homogeneous gas-phase protolytic reaction between Sn(OH)Cl3 and H2O producing Sn(OH)2Cl2 and HCl | transition-state theory with Eckart tunneling on PW6B95-D3(BJ)//ωB97X-D3(BJ) (remark: the same calculation in ωB97M-V missed its lab check on rates) | decadic logarithm of the reaction rate constant in cm³ per molecule per second at 100 °C in the high-pressure limit -21.8 | decadic logarithm of the reaction rate constant in cm³ per molecule per second at 200 °C in the high-pressure limit -20.1 | decadic logarithm of the reaction rate constant in cm³ per molecule per second at 300 °C in the high-pressure limit -19.0 | decadic logarithm of the reaction rate constant in cm³ per molecule per second at 400 °C in the high-pressure limit -18.2
the gas-phase oxidative addition IrCl(CO)2 + CH3OH → IrH(CH3O)Cl(CO)2 | transition-state theory with Eckart tunneling on ωB97M-V//ωB97X-D3(BJ) (remark: this method missed its lab check on rates; may be far slower at low pressure; the pair may be trapped as a complex) | decadic logarithm of the reaction rate constant in cm³ per molecule per second at 100 °C in the high-pressure limit -19.8 | decadic logarithm of the reaction rate constant in cm³ per molecule per second at 200 °C in the high-pressure limit -18.8 | decadic logarithm of the reaction rate constant in cm³ per molecule per second at 300 °C in the high-pressure limit -18.0 | decadic logarithm of the reaction rate constant in cm³ per molecule per second at 400 °C in the high-pressure limit -17.4
homogeneous gas-phase protolytic reaction between WBr5 and HI producing WBr4I and HBr | transition-state theory with Eckart tunneling on ωB97M-V//ωB97X-D3(BJ) (remark: this method missed its lab check on rates; strong spin-orbit coupling is left out) | decadic logarithm of the reaction rate constant in cm³ per molecule per second at 100 °C in the high-pressure limit -17.6 | decadic logarithm of the reaction rate constant in cm³ per molecule per second at 200 °C in the high-pressure limit -16.8 | decadic logarithm of the reaction rate constant in cm³ per molecule per second at 300 °C in the high-pressure limit -16.3 | decadic logarithm of the reaction rate constant in cm³ per molecule per second at 400 °C in the high-pressure limit -15.9
gas-phase protolysis SiCl(CH3)3 + CH3C(O)OH → Si(CH3)3(OC(CH3)(O)) + HCl | transition-state theory with Eckart tunneling on CCSD(T)//ωB97X-D3(BJ) (remark: the same calculation in ωB97M-V missed its lab check on rates) | decadic logarithm of the reaction rate constant in cm³ per molecule per second at 100 °C in the high-pressure limit -28.8 | decadic logarithm of the reaction rate constant in cm³ per molecule per second at 200 °C in the high-pressure limit -25.9 | decadic logarithm of the reaction rate constant in cm³ per molecule per second at 300 °C in the high-pressure limit -24.1 | decadic logarithm of the reaction rate constant in cm³ per molecule per second at 400 °C in the high-pressure limit -22.8
homogeneous gas-phase protolytic reaction between Ti(CH3)Cl3 and CH3OH producing Ti(CH3O)(CH3)Cl2 and HCl | transition-state theory with Eckart tunneling on PW6B95-D3(BJ)//ωB97X-D3(BJ) (remark: the same calculation in ωB97M-V missed its lab check on rates) | decadic logarithm of the reaction rate constant in cm³ per molecule per second at 100 °C in the high-pressure limit -17.0 | decadic logarithm of the reaction rate constant in cm³ per molecule per second at 200 °C in the high-pressure limit -16.4 | decadic logarithm of the reaction rate constant in cm³ per molecule per second at 300 °C in the high-pressure limit -16.0 | decadic logarithm of the reaction rate constant in cm³ per molecule per second at 400 °C in the high-pressure limit -15.6
homogeneous gas-phase protolytic reaction between Ga(C2H5)I2 and HI producing GaI3 and C2H6 | transition-state theory with Eckart tunneling on PBE0-D3(BJ)//ωB97X-D3(BJ) (remark: the same calculation in ωB97M-V missed its lab check on rates) | decadic logarithm of the reaction rate constant in cm³ per molecule per second at 100 °C in the high-pressure limit -18.4 | decadic logarithm of the reaction rate constant in cm³ per molecule per second at 200 °C in the high-pressure limit -17.5 | decadic logarithm of the reaction rate constant in cm³ per molecule per second at 300 °C in the high-pressure limit -16.8 | decadic logarithm of the reaction rate constant in cm³ per molecule per second at 400 °C in the high-pressure limit -16.4
gas-phase abstraction step [Cu(dmap)2] + OH → [Cu(CH3N(CH3)CHCH(CH3)O)(dmap)] + H2O, dmap: 1-dimethylamino-2-propoxide | transition-state theory with Eckart tunneling on PBE0-D3(BJ)//ωB97X-D3(BJ) (remark: not checked against measurements; spin-contaminated; overstated, as the saddle lies below the reactants) | decadic logarithm of the reaction rate constant in cm³ per molecule per second at 100 °C in the high-pressure limit -11.0 | decadic logarithm of the reaction rate constant in cm³ per molecule per second at 200 °C in the high-pressure limit -11.6 | decadic logarithm of the reaction rate constant in cm³ per molecule per second at 300 °C in the high-pressure limit -11.9 | decadic logarithm of the reaction rate constant in cm³ per molecule per second at 400 °C in the high-pressure limit -12.2
homogeneous gas reaction in which NbF5 and SiCl(CH3)3 swap ligands to yield NbClF4 and SiF(CH3)3 | transition-state theory with Eckart tunneling on ωB97M-V//ωB97X-D3(BJ) (remark: not checked against measurements) | decadic logarithm of the reaction rate constant in cm³ per molecule per second at 100 °C in the high-pressure limit -20.2 | decadic logarithm of the reaction rate constant in cm³ per molecule per second at 200 °C in the high-pressure limit -19.0 | decadic logarithm of the reaction rate constant in cm³ per molecule per second at 300 °C in the high-pressure limit -18.3 | decadic logarithm of the reaction rate constant in cm³ per molecule per second at 400 °C in the high-pressure limit -17.7